Computed values

Task: estimate the r²SCAN+rVV10 result for C5H5Cl2N3 (Iba2, No. 45).
Answer: electron density of states mass 8.6 m_e, effective density of conduction states at 300 K 6.3e+20 per cm³, distance to the next conduction band 0.00 eV, hole mass 3.2 m_e, hole density of states mass 4.9 m_e and effective density of valence states at 300 K 2.7e+20 per cm³

Q: What does DFT (r2SCAN) give for Ni5La2B4 (C2/m, No. 12)?
A: The mean interband ε2 from 800 to 2500 nm is 31.

Q: What does r²SCAN+U give for CoPO4 (Cmcm, No. 63)?
A: The bulk modulus is 103 GPa.

Task: estimate the DFT (r2SCAN) result for SnNi9Si2 (P4/mmm, No. 123).
Answer: shear modulus 103 GPa, Young's modulus 268 GPa, Poisson ratio 0.30, density 8.75 g/cm³, hydrostatic bulk modulus 218 GPa and universal anisotropy index 0.36

Q: What does DFT (r2SCAN) give for Al2Ta2Ti (P4/mbm, No. 127)?
A: The plasma frequency is 3.93 eV, the rms Fermi velocity is 4.25 ×10⁵ m/s, the resistivity times mean free path is 14.0 ×10⁻¹⁶ Ω m², the lowest plasma frequency is 2.57 eV, the highest plasma frequency is 5.75 eV and the resistivity times mean free path along best axis is 6.57 ×10⁻¹⁶ Ω m².

Q: What does DFT (r2SCAN) give for UAg2Tl2S4 (C2/m, No. 12)?
A: The other spins edge below the valence band top is 0.81 eV and the other spins edge above the conduction band bottom is 0.18 eV.

Task: estimate the DFT (r2SCAN) result for IrNi (R-3m, No. 166).
Answer: wavelength (dip in reflectance) 500 nm and reflectance (dip in reflectance) 68 %

Q: What does r²SCAN+U give for KBa2CoO4 (I4/mmm)?
A: The volume is 17.0 Å³ per atom.

Task: estimate the DFT (r2SCAN) result for Pd2SrBa (Pmc21, No. 26).
Answer: quadrupole coupling size (Sr) 38.0 MHz and highest NQR line (Sr) 6.21 MHz

Task: estimate the r²SCAN+U result for Mo2Y5LiO12 (Cm, No. 8).
Answer: mean Bader basin volume (Li) 3.0 Å³, mean Bader basin volume (Y) 12.6 Å³, mean Bader basin volume (Mo) 10.1 Å³ and mean Bader basin volume (O) 14.2 Å³

Q: What does DFT (r2SCAN) give for NbHf2Sc3N6 (C2/m, No. 12)?
A: The resistivity times mean free path along worst axis is 14.8 ×10⁻¹⁶ Ω m².

Task: estimate the DFT (r2SCAN) result for IrMgSb (Pnma, No. 62).
Answer: states at the Fermi level per eV per atom of its element (Ir 5d) 0.49, states at the Fermi level per eV per atom of its element (Sb 5s) 0.052 and states at the Fermi level per eV per atom of its element (Sb 5p) 0.39

Task: estimate the r²SCAN+rVV10 result for C10H12N8S2Zn (C2/c).
Answer: energy above hull 212 meV/atom, cohesive energy 4.63 eV/atom and density 1.62 g/cm³

Q: What does r²SCAN+rVV10 give for AgC2O2 (P21/c, No. 14)?
A: The elastic constant (C44) is 11.9 GPa, the elastic constant (C55) is 11.9 GPa, the elastic constant (C66) is 12.0 GPa, the elastic constant (C15) is 3.8 GPa, the elastic constant (C25) is -0.6 GPa and the elastic constant (C35) is 10.7 GPa.

Q: What does r²SCAN+U give for FeK2P2O7 (P-421m, No. 113)?
A: The field gradient Vzz (K) is 1.29 ×10²¹ V/m², the field gradient's asymmetry (K) is 0.47, the quadrupole coupling size (K) is 1.88 MHz, the highest NQR line (K) is 0.972 MHz, the field gradient Vzz (Fe) is -12.3 ×10²¹ V/m² and the field gradient's asymmetry (Fe) is 0.00.

Task: estimate the r²SCAN shifted to the HSE06 gap result for DyPm2Li3Se6 (C2/m, No. 12) (remark: 4f levels left out).
Answer: computed onset above band gap 1.05 eV, onset of direct absorption at 10 per μm 3.34 eV, direct absorption at 589 nm 0.00 per μm and efficiency of an ideal solar cell 0.5 μm thick by direct absorption 1.7 %